Calculated properties

Q: What does HISS give for V_Ga-Be_Ga in wurtzite gallium nitride (P6₃mc, #186) (overall spin moment 1 μB when the defect charge is +1, 0 μB when it is 0, metastable arrangement when it is 0) (remark: the same atoms are lower as another defect; such barriers missed their lab check, and real ones can be far lower)?
A: The classical thermal barrier for electron capture from the 1D configuration-coordinate model, starting charge state +1 is 0.41 eV, the activation barrier for capture of an electron at charge +1, Marcus model is 0.39 eV and the Eb (Marcus), hole capture, q = 0 is 0.64 eV.

Task: estimate the DD-r2SCAN result for Hᵢ-P_Si in alpha-quartz silica (P3₂21, #154) (total magnetic moment 0 μB for q = 0 and 1 μB for q = -1) (remark: one charge is never the lowest (negative U); one vibration describes it poorly; from an extrapolated curve; such barriers missed their lab check, and real ones can be far lower).
Answer: classical thermal barrier for electron capture from the 1D configuration-coordinate model, starting charge state 0 0.40 eV and activation barrier for capture of an electron at charge 0, Marcus model 0.28 eV

Q: What does DD-r2SCAN give for V_In-Sn_In in cubic indium(III) oxide (at In sites with 6 O neighbors (average 2.18 Å) and 6 O neighbors (average 2.19 Å), spin moment 2 μB in the +2 charge state and 1 μB in the +1 charge state) (remark: the host also self-traps holes; from an extrapolated curve; such barriers missed their lab check, and real ones can be far lower)?
A: The classical barrier to hole trapping by the defect in charge state +1, from configuration-coordinate curves is 0.00 eV.

Task: estimate the HSE06 hybrid DFT result for Tc on Zr's site in monoclinic ZrO2 (P21/c) (net spin 2 μB at charge +1 and 3 μB at charge 0) (remark: the host also self-traps holes; from an extrapolated curve; such barriers missed their lab check, and real ones can be far lower).
Answer: classical barrier to hole trapping by the defect in charge state 0, from configuration-coordinate curves 0.15 eV

Task: estimate the HSE06 hybrid DFT result for Hf on Y's site in cubic Y2O3 (Ia-3) (on the Y site with 6 O neighbours at a mean 2.28 Å, net spin 1 μB at charge 0 and 0 μB at charge -1, in a metastable form at charge 0) (remark: a lower electronic state was found; such barriers missed their lab check, and real ones can be far lower).
Answer: classical thermal barrier for electron capture from the 1D configuration-coordinate model, starting charge state 0 0.15 eV and activation barrier for capture of an electron at charge 0, Marcus model 0.14 eV

Q: What does HSE06 hybrid DFT give for Oᵢ-Cᵢ in 4H-silicon carbide (P6₃mc, #186) (total magnetic moment 1 μB for q = +1 and 0 μB for q = 0) (remark: from an extrapolated curve; such barriers missed their lab check, and real ones can be far lower)?
A: The classical barrier to hole trapping by the defect in charge state 0, from configuration-coordinate curves is 0.63 eV.

Task: estimate the HISS result for V_Ga-Hf_Ga in beta-gallium(III) oxide (C2/m, #12) (on Ga bonded to 4 O at 1.84 Å on average and Ga bonded to 4 O at 1.84 Å on average, magnetization 1 μB per cell at charge -1 and 0 μB per cell at charge -2, not the lowest-energy form at charge -2) (remark: it has rearranged away from the named sites; one charge is never the lowest (negative U); such barriers missed their lab check, and real ones can be far lower).
Answer: classical thermal barrier for electron capture from the 1D configuration-coordinate model, starting charge state -1 0.19 eV and activation barrier for capture of an electron at charge -1, Marcus model 0.20 eV

Q: What does r2SCAN meta-GGA give for Hf on Al's site next to interstitial H in alpha-Al2O3 (R-3c) (net spin 0 μB at charge 0 and 1 μB at charge -1) (remark: such barriers missed their lab check, and real ones can be far lower)?
A: The classical thermal barrier for electron capture from the 1D configuration-coordinate model, starting charge state 0 is 0.12 eV.

Task: estimate the HSE06 hybrid DFT result for Ge on Si's site next to interstitial H in β-Si3N4 (P63/m) (net spin 1 μB at charge 0 and 0 μB at charge -1) (remark: it has rearranged away from the named sites; one charge is never the lowest (negative U); such barriers missed their lab check, and real ones can be far lower).
Answer: classical thermal barrier for electron capture from the 1D configuration-coordinate model, starting charge state 0 1.04 eV, activation barrier for capture of an electron at charge 0, Marcus model 1.23 eV, classical barrier to hole trapping by the defect in charge state -1, from configuration-coordinate curves 0.60 eV and Eb (Marcus), hole capture, q = -1 0.35 eV

Task: estimate the r2SCAN meta-GGA result for Bi_Si in sinoite (disilicon dinitride oxide) (total magnetic moment 0 μB for q = -1 and 1 μB for q = -2) (remark: it has rearranged away from the named sites; one charge is never the lowest (negative U); such barriers missed their lab check, and real ones can be far lower).
Answer: classical thermal barrier for electron capture from the 1D configuration-coordinate model, starting charge state -1 0.20 eV and activation barrier for capture of an electron at charge -1, Marcus model 0.18 eV

Task: estimate the DD-r2SCAN result for Sn_Zn in zinc-blende ZnSe (total magnetic moment 0 μB for q = +2 and 1 μB for q = +1) (remark: from an extrapolated curve; such barriers missed their lab check, and real ones can be far lower).
Answer: classical thermal barrier for electron capture from the 1D configuration-coordinate model, starting charge state +2 0.43 eV

Q: What does HISS give for Mg_Ti in antiferrodistortive STO (overall spin moment 0 μB when the defect charge is 0, 1 μB when it is -1, metastable arrangement when it is -1) (remark: one charge is never the lowest (negative U); one vibration describes it poorly; depends on the cell's size; may include a distortion of the host itself; such barriers missed their lab check, and real ones can be far lower)?
A: The classical barrier to hole trapping by the defect in charge state -1, from configuration-coordinate curves is 0.71 eV.

Q: What does DD-r2SCAN give for vanadium replacing Ti in anatase titanium dioxide (I4₁/amd, #141) (total magnetic moment 0 μB for q = +1 and 1 μB for q = 0) (remark: the carrier changes its orbital on the way; the host also self-traps holes; such barriers missed their lab check, and real ones can be far lower)?
A: The classical barrier to hole trapping by the defect in charge state 0, from configuration-coordinate curves is 0.76 eV and the Eb (Marcus), hole capture, q = 0 is 0.34 eV.

Task: estimate the DD-r2SCAN result for V_N-Si_Al in wurtzite aluminum nitride (total magnetic moment 0 μB for q = +2 and 1 μB for q = +1) (remark: the pair isn't bound at some charges; from an extrapolated curve; such barriers missed their lab check, and real ones can be far lower).
Answer: classical thermal barrier for electron capture from the 1D configuration-coordinate model, starting charge state +2 1.08 eV

Q: What does r2SCAN meta-GGA give for Sc_Hf in ferroelectric orthorhombic hafnia (total magnetic moment 1 μB for q = 0 and 0 μB for q = -1) (remark: the same atoms are lower as another defect; from an extrapolated curve; such barriers missed their lab check, and real ones can be far lower)?
A: The classical barrier to hole trapping by the defect in charge state -1, from configuration-coordinate curves is 0.15 eV and the Eb (Marcus), hole capture, q = -1 is 0.17 eV.

Q: What does r2SCAN meta-GGA give for S_O in HfZrO₄ (HZO) (Pc, #7) (O site, 1 Hf + 2 Zr neighbours at a mean 2.11 Å, net moment 0 μB at charge 0 and 1 μB at charge -1, metastable form at charge 0) (remark: from an extrapolated curve; such barriers missed their lab check, and real ones can be far lower)?
A: The classical thermal barrier for electron capture from the 1D configuration-coordinate model, starting charge state 0 is 0.10 eV and the activation barrier for capture of an electron at charge 0, Marcus model is 0.11 eV.

Task: estimate the DD-r2SCAN result for Ge_La in hexagonal lanthana (P3̄m1, #164) (total magnetic moment 1 μB for q = -2 and 0 μB for q = -3) (remark: one charge is never the lowest (negative U); it has rearranged away from the named sites; such barriers missed their lab check, and real ones can be far lower).
Answer: classical thermal barrier for electron capture from the 1D configuration-coordinate model, starting charge state -2 0.03 eV and activation barrier for capture of an electron at charge -2, Marcus model 0.04 eV

Task: estimate the DD-r2SCAN result for V_In-Mg_Zn in monoclinic InGaZnO₄ (IGZO) (P2/m, #10) (ordered cation arrangement, at the In site with 6 O nearest neighbours, mean distance 2.19 Å, net magnetization 1 μB in charge state -2 and 0 μB in charge state -3) (remark: the same atoms are lower as another defect; the pair isn't bound at some charges; such barriers missed their lab check, and real ones can be far lower).
Answer: classical thermal barrier for electron capture from the 1D configuration-coordinate model, starting charge state -2 0.06 eV, activation barrier for capture of an electron at charge -2, Marcus model 0.07 eV and Eb (Marcus), hole capture, q = -3 0.15 eV

Task: estimate the DD-r2SCAN result for Ag on Ga's site in zinc-blende GaP (F-43m) (net spin 2 μB at charge 0 and 1 μB at charge -1) (remark: the spin is unsure; from an extrapolated curve; such barriers missed their lab check, and real ones can be far lower).
Answer: classical barrier to hole trapping by the defect in charge state -1, from configuration-coordinate curves 0.40 eV

Q: What does DD-r2SCAN give for V_Ge-In_Ge in germanium-I (total magnetic moment 0 μB for q = -1 and 1 μB for q = -2) (remark: it has rearranged away from the named sites; the spin is unsure; depends on the cell's size; such barriers missed their lab check, and real ones can be far lower)?
A: The classical thermal barrier for electron capture from the 1D configuration-coordinate model, starting charge state -1 is 1.13 eV, the activation barrier for capture of an electron at charge -1, Marcus model is 1.60 eV and the Eb (Marcus), hole capture, q = -2 is 2.20 eV.

Task: estimate the HSE06 hybrid DFT result for Hᵢ-Ga_As in zinc-blende gallium arsenide (F4̄3m, #216) (total magnetic moment 0 μB for q = +1 and 1 μB for q = 0) (remark: the spin is unsure; such barriers missed their lab check, and real ones can be far lower).
Answer: classical barrier to hole trapping by the defect in charge state 0, from configuration-coordinate curves 0.00 eV

Task: estimate the r2SCAN meta-GGA result for Mo_Sn in rutile tin dioxide (P4₂/mnm, #136) (total magnetic moment 1 μB for q = +1 and 2 μB for q = 0) (remark: one charge would lose its carrier to a band; such barriers missed their lab check, and real ones can be far lower).
Answer: classical thermal barrier for electron capture from the 1D configuration-coordinate model, starting charge state +1 0.32 eV and classical barrier to hole trapping by the defect in charge state 0, from configuration-coordinate curves 0.54 eV

Q: What does r2SCAN meta-GGA give for B on Si's site next to interstitial Cr in diamond cubic Si (Fd-3m) (net spin 4 μB at charge +1 and 5 μB at charge 0) (remark: one charge would lose its carrier to a band; such barriers missed their lab check, and real ones can be far lower)?
A: The classical barrier to hole trapping by the defect in charge state 0, from configuration-coordinate curves is 0.04 eV and the Eb (Marcus), hole capture, q = 0 is 0.04 eV.